Task: estimate the PBEsol result for HfTiSe₄ (space group Cmmm).
Answer: D(E) averaged from about 0.2 eV below to about 0.2 eV above EF 0.150 states/eV per atom

Task: estimate the LDA result for Al₃AsBi₂ (space group P3m1).
Answer: calculated band-gap energy 0.0 eV

Task: estimate the PBEsol result for Sr₂HgGa₂O₆ (space group R-3m) (same cell size and shape as Ba₂HgGa₂O₆).
Answer: average nearest-neighbor distance 1.963 Å and average of the 3 shortest interatomic distances from the Sr site 2.474 Å

Q: What does optB88-vdW give for Ti₂VMoS₈ (space group P3m1) (remark: doubtful: it includes the strain energy of another functional's geometry)?
A: The heat of formation is -1.2 eV atom⁻¹.

Task: estimate the PBE result for NbV₃C₂N₂ (space group Pmm2).
Answer: D(E) averaged from about 0.2 eV below to about 0.2 eV above EF 0.711 states/eV per atom

Q: What does PET-MAD-S 1.6 (machine-learned potential) give for Pd (space group Fm-3m)?
A: The K0 is 174 GPa.
Measurements on Pd (Fm-3m) find a bulk modulus of 180.8 GPa (300 K).

Task: estimate the PW91 result for CrMnSeTe (space group P3m1) (remark: doubtful: it includes the strain energy of another functional's geometry).
Answer: heat of formation 0.1 eV atom⁻¹

Task: estimate the AM05 result for Ga₅NP₃As (space group Imm2).
Answer: mh* (harmonic average over directions) 0.159 m₀

Q: What does SevenNet-l3i5 (machine-learned potential) give for LiCaAlF₆ (space group P312)?
A: The total energy with respect to the P-31c-ordered phase is 1.256 meV per atom.

Q: What does rVV10 give for Pb₂ZnBr₆ (space group I4/mmm)?
A: The mh* (harmonic average over directions) is 1.022 m₀.

Task: estimate the MACE-MPA-0+D3(BJ) (machine-learned potential) result for BaSr₂Hf₃O₉ (space group P4/mmm).
Answer: minimum optical phonon frequency ω_min at the Γ point (imaginary modes negative) 19.57 cm⁻¹

Task: estimate the PET-OMAD-S (machine-learned potential) result for a 2D slab of MoS₂ (uniaxial Δa/a0 = -1.5%, with a the shortest lattice vector).
Answer: minimum optical phonon frequency ω_min at the Γ point (imaginary modes negative) 264.7 cm⁻¹

Q: What does PBEsol give for Cu₆SnMoS₈ (space group Pm) (biaxial ε∥ = -0.5%, (001) plane)?
A: The a-axis length is 6.149 Å, the unit-cell parameter b is 7.416 Å, the c is 6.424 Å, the density is 4.832 g/cm3, the average nearest-neighbor distance is 2.262 Å and the distance from tin to the closest atom in its first coordination shell is 2.418 Å.
As measured, unstrained Cu6SnMoS8 (hemusite) has a density of 4.469 g/cm³ (calculated from X-ray cell).

Q: What does RPBE give for TlYS₂ (space group R-3m)?
A: The conduction-band effective mass is 1.07 m₀.

Q: What does SevenNet-0 (machine-learned potential) give for PbZrO₃ (space group P4mm)?
A: The ΔE relative to Pm-3m is -46.92 meV per atom.

Task: estimate the PBEsol result for Pb6SeTe5 (space group P-3m1) (-1% uniaxial strain along [11-20]).
Answer: conduction-band effective mass 0.12 m₀

Q: What does PBE give for Pb2TiSnO6 (space group P4/mmm)?
A: The calculated band-gap energy is 1.9 eV.

Task: estimate the WC result for Fe₃CoB₄ (space group Pm).
Answer: D(E) averaged from about 0.2 eV below to about 0.2 eV above EF 0.683 states/eV per atom, electron spin polarization in an energy window around EF -72.71 % and max. atomic spin moment ms 1.310 Bohr magnetons

Task: estimate the PBEsol result for MnTe (space group P63/mmc) (+4.5% shear strain between [11-20] and [0001]) (remark: doubtful).
Answer: D(E) averaged from about 0.2 eV below to about 0.2 eV above EF 0.350 states/eV per atom

Task: estimate the PET-OMAD-S (machine-learned potential) result for HfGeSi₂O₈ (space group Pmmm) (+2.4% uniaxial deformation along [100]).
Answer: mean atomic volume 10 Å3/atom

Task: estimate the PBEsol result for Sc₃GaC (space group Pm-3m) (same cell size and shape as Sc₃SnC).
Answer: K0 96 GPa

Task: estimate the PBE result for TiZr₃O₈ (space group I4/mmm).
Answer: heat of formation -3.2 eV atom⁻¹

Q: What does PBE give for Ga₂Al₃ (space group C2/m)?
A: The calculated band-gap energy is 0.0 eV.

Q: What does PBE give for MgHgSeTe (space group P3m1)?
A: The minimum optical phonon frequency ω_min at the Γ point (imaginary modes negative) is 31.67 cm⁻¹.

Q: What does r2SCAN give for ZrPb₄Ge₅ (space group I-4)?
A: The mean atomic volume is 31 Å3/atom.

Task: estimate the HSE03 result for LiHV2O6 (space group R3) (on the lattice of LiHNb2O6).
Answer: calculated minimum direct energy gap 3.700 eV

Task: estimate the optB88-vdW result for GaAlS₃ (space group Imma).
Answer: mean atomic volume 19 Å3/atom

Q: What does PBE give for a 2D slab of TiSnSe₄ (-0.8% in-plane biaxial strain)?
A: The E_vac − EF is 5.7 eV.

Q: What does PBE0 give for AlN (same cell size and shape as GaN)?
A: The calculated minimum direct energy gap is 5.568 eV.
In experiments on unstrained AlN (P63mc), the band gap is 6.1 eV.

Q: What does r2SCAN give for CaPbRu2O6 (space group I-42m) (remark: doubtful: it includes the strain energy of another functional's geometry)?
A: The heat of formation is -1.6 eV atom⁻¹.

Q: What does PBEsol give for CdZn₃S₃Se (space group Pm) (+1.5% biaxial (001) strain at constant perpendicular cell length)?
A: The minimum optical phonon frequency ω_min at the Γ point (imaginary modes negative) is 51.51 cm⁻¹, the mean electronic dielectric constant ε∞ is 6.438 and the orientationally averaged refractive index in the long-wavelength limit is 2.537.

Task: estimate the PBE0@PBE result for SiO2 (space group P6222) (+1.5% biaxial strain in the (0001) plane).
Answer: calculated band-gap energy 8.2 eV
As measured, unstrained SiO2 (phase not stated) has a band gap of 9.0 eV (300 K).